First-principles data

## A15 Cr<sub>3</sub>Si, -3% biaxial strain in the (111) plane, other dimensions held
HSE06 results
calculated band gap: 0.00 eV
experimental value: unstrained Cr3Si (A15, Pm-3n): band gap 0 eV (metallic, no gap)

## Mg3VO4 [P2/c], -3.6% biaxial strain in the (100) plane, other dimensions held
mTASK results
calculated smallest direct gap: 3.509 eV

## NaCaCdInBr<sub>6</sub> [R3]
MACE-MPA-0 (machine-learned potential) results
elastic Debye temperature: 145.2 K

## Zn2Si [Fm-3m], +1% biaxial strain in the (001) plane
HSE12s results
density of states within about 0.2 eV of the Fermi level: 0.168 states/eV per atom
mean Fermi velocity: 10.10 10⁵ m/s
energy relative to the unstrained cell: 1.428 meV/atom
mean in-plane stress, positive in tension: 1.159 GPa